C19H16N2O (space group P-1)
functional: r²SCAN+rVV10 shifted to the HSE06 gap
refractive index n for 589 nm light polarised at 41° to the c axis: 1.68
index of refraction at 45° to the a-axis for a wavelength of 589 nm: 1.87
refractive index n for 589 nm light polarised at 51° to the c axis: 2.09